Calculated properties

At the HSE06 on r²SCAN geometries level, an O atom (bonded to 3 In; 2.91 Å from the defect) at an O vacancy (charge +2; the missing O was bonded to 4 In; nearest metals In at 2.1 Å, In at 2.2 Å, In at 2.5 Å, In at 2.6 Å and Zn at 3.4 Å) in a-InGaZnO (In:Ga:Zn = 10:1:1) (remark: such values missed their lab check; a learned potential made the glass) shows a C_Q(¹⁷O) of 3.50 MHz.
According to HSE06 ΔSCF on r²SCAN+rVV10 geometries, a Cl atom (in Cl3In; bonded to In; one of 2 alike) of reacted InCl3 (inserted into a surface Ge-Si bond) on Si$_{0.5}$Ge$_{0.5}$(100)-(2×1):H with one H per dimer atom (at a coverage of 0.82/nm²) (remark: not checked against measurements; one random arrangement of the alloy; other products may be lower) has a Cl 2p3/2 BE shift (reference: Cl attached to In in InCl$_3$ vapor) of -3.24 eV.
According to binary-encounter-Bethe (BEB) theory on G0W0 levels//ωB97X-D3(BJ), gaseous Hf(NHMe)(OMe)3 (name: trimethoxo(methylamido)hafnium) (remark: not checked against measurements) has a total cross section for ionization by electron impact at 70 eV of 25.3 Å², a total cross section for ionization by electron impact at 100 eV of 25.0 Å², a total cross section for ionization by electron impact at 200 eV of 20.3 Å², a total cross section for ionization by electron impact at 500 eV of 12.1 Å² and a total cross section for ionization by electron impact at 1000 eV of 7.40 Å².
At the LAK on r²SCAN geometries level, an O atom (bonded to 1 In and 3 Zn; 2.30 Å from the defect) at interstitial H (charge -1; as H on metal; nearest metals In at 1.8 Å, Zn at 1.9 Å, Zn at 2.1 Å, In at 2.9 Å and In at 2.9 Å) in indium zinc oxide (amorphous, 1 In per 2 Zn) (remark: such values missed their lab check; a learned potential made the glass; usually not the lowest form at this charge) shows a C_Q(¹⁷O) of -2.96 MHz.
At the r2SCAN level, an ordinary Al–O bond near the interface between the Al$_2$O$_3$ film and the cation-terminated In$_{0.5}$Ga$_{0.5}$As(001) surface (1.3 Å into the amorphous Al2O3 from interface 1, the upper cation-terminated (001) face of In0.5Ga0.5As against Al2O3, total charge 0, reaction: among the atoms of Al-O + HF, a step that breaks O-H, O-Al and O-Al and forms In-O and O-H) (remark: one path at one site in one model; a more direct path may be much lower; only H's modes are counted, with one too many at the saddle; not checked against measurements) shows a ZPE(TS) − ZPE(initial state), H isotope of -0.047 eV, a ZPE(TS) − ZPE(initial state), D isotope of -0.033 eV, a ΔZPE of the reverse barrier with hydrogen of -0.028 eV, a ΔZPE of the reverse barrier with deuterium of -0.020 eV, a ZPE correction to the reaction energy (H) of -0.018 eV and a zero-point vibrational energy (ZPVE) correction to the energy of reaction, deuterium case of -0.013 eV.
According to HSE06, a Si vacancy near the interface of pseudomorphic Si0.5Ge0.5 on Si(001) (2.1 Å into the Si0.5Ge0.5 from interface 1, at a site bonded to 1 Ge + 3 Si) (remark: one site in one model) has a net spin moment, q = 0 of 0.00 Bohr magnetons and a shortest Si-Si distance across the vacancy in charge state 0 of 2.78 angstrom.
According to r²SCAN+rVV10 on r²SCAN geometries, a single Rh impurity atom in glassy SiOₓ with x = 1.5 (defect charge 0, ensemble average over cells) (remark: not checked against measurements; the glass is a bond-switching model) has an E$_m$ for migration 10 Å away from the lowest-energy site of 2.22 eV.
At the BEEF-vdW on rescaled rev-vdW-DF2 geometries level, H-substituted ZrSi$_2$(021) (Si-terminated, one Si → H, site depth 5.3 Å) (axes c < a < b, H sits at the side of the vacancy, whose formation is included) (remark: the same calculation in rev-vdW-DF2 missed its lab check on pure metals) shows a replacement energy of Si by H, with ½ H$_2$(g) as the H source and solid Si as the Si reservoir of 2.26 eV.
At the r²SCAN+rVV10 level, an F atom (bonded to Cl, and to Hf of the surface; F-Cl 1.93 Å, F-surface Hf 2.20 Å) of intact adsorbed ClF3 on clean m-HfO$_2$($\bar{1}$11) (at a coverage of 0.76/nm²) (remark: at best metastable, as a reacted form is lower) shows a z − z(top heavy atom of the adsorbate-free surface) of 1.1 angstrom.
At the RPBE on rescaled r²SCAN geometries level, a free-standing 0.45 nm diameter [100] nanowire of Ta2Si (I4/mcm) (6 atoms per repeat, as Ta4Si2, 300 K, current along the wire) (remark: not checked against measurements) shows a ballistic-limit conductance (chemical potential shift Δμ = -0.2 eV) of 2.00 G₀, a ballistic-limit conductance (chemical potential shift Δμ = -0.1 eV) of 2.02 G₀, a ballistic-limit conductance (chemical potential shift Δμ = +0.1 eV) of 2.11 G₀ and a ballistic-limit conductance (chemical potential shift Δμ = +0.2 eV) of 3.34 G₀.
According to PBEsol ΔSCF on r²SCAN+rVV10 geometries, a surface Ti atom (bonded to 7 Si, and to O of the adsorbate; level with the adsorbate-free surface's top heavy atom) beside intact adsorbed HCHO on bare C54-TiSi2(001) (coverage 0.64 per nm²) (remark: its lab check passed, but had no case like this; the thin slab distorts; the surface is metastable, as it has a lower form) has a Ti 2p3/2 relative binding energy (substrate line set to zero) of 0.54 eV.
At the harmonic transition-state theory on RPBE//rev-vdW-DF2 level, Nb(CH$_3$)$_3$Cl$_2$* → Nb(CH$_3$)$_2$Cl$_2$* + CH$_3$* on Si/NbSi$_2$(10$\bar{1}$2) (Si-terminated substrate, 13.7 added Si/nm²) (1.53 nm² surface supercell) (remark: an adsorbed state may be short-lived; a ligand has nearly left the adsorbed molecule; the layer has a lower arrangement that the search missed; the barrier may be too high, as the path starts above the reactants' lowest state; may be too fast, as any rise to the separated fragments isn't counted; the reactant is unbound in this method, so this means little) shows a log10 of the forward rate constant in s⁻¹ at 200 °C of -0.2, a log10 of the forward rate constant in s⁻¹ at 300 °C of 1.8 and a log10 of the forward rate constant in s⁻¹ at 400 °C of 3.3.